[r2SCAN with HSE06 band edges] cubic Zn8TeSe7 (space group F-43m, #216), lithium substitutional on zinc, site 16e, (x, y, z) = (0.62, 0.62, 0.62), μ limit with the lowest defect E_form: formation energy with Fermi level at valence band top (charge +1) = 1.74 eV, formation energy with Fermi level at valence band top (charge 0) = 1.05 eV, formation energy with Fermi level at valence band top (charge -1) = 1.15 eV